Computed values

PBEsol + harmonic transition-state theory on rescaled r²SCAN geometries and vibrations run on PtAl2 (space group Fm-3m, cubic), bromine interstitial migration, at rest Br takes a site of Pt and pushes that atom out, under 1 bar each of HBr and H2, as if the solution stayed dilute and no compound formed (remark: not checked against measurements; the lowest interstitial has a host atom off its site, which may take a high barrier to reach; in the undisturbed crystal it would dissolve less, bind to vacancies much more strongly and perhaps move faster; one saddle of the network is mostly a move of host atoms, with an assumed prefactor; reaching this path from the most stable site may cost more) finished: log10 P (permeability in atoms/m/s, T = 100 °C) = -34.6, log10 P (permeability in atoms/m/s, T = 400 °C) = -11.2, log10 P (permeability in atoms/m/s, T = 800 °C) = -0.2
RPBE + harmonic transition-state theory on rescaled r²SCAN geometries and vibrations run on RhSi (space group Pnma), He migration by the interstitial mechanism, on the way He takes a site of Si and pushes that atom out, in the fastest direction, along [010], under 1 bar of He, as if the solution stayed dilute and no compound formed (remark: not checked against measurements) finished: log10 P (permeability in atoms/m/s, T = 100 °C) = -46.6, log10 P (permeability in atoms/m/s, T = 400 °C) = -18.7, log10 P (permeability in atoms/m/s, T = 800 °C) = -5.7